First-principles data

| Compound | Functional | Result |
|---|---|---|
| lone H ad-atom directly on NiAl(110), with no layer in between | r2SCAN+rVV10 | adatom–Ni bond length (shortest) at the lowest-barrier diffusion transition state 1.54 Å; z$_{TS}$ − z$_{top}$(clean) for the lowest-barrier hop 1.10 Å; Bader partial charge at the lowest-barrier hop's transition state -0.47 e; Hirshfeld spin moment (absolute value) of the diffusing adatom at the top of the lowest hopping barrier 0.00 Bohr magnetons |
| a single Pd adatom on Ni(100) | RPBE | nearest Ni neighbor distance at the minimum-energy binding site 2.52 Å; adsorption height at the most stable site, measured from the clean surface's topmost atom 1.78 Å; QTAIM (Bader) charge at the minimum-energy site -0.22 e; abs(μ$_{spin}$) on the adatom (Hirshfeld, lowest site) 0.25 Bohr magnetons |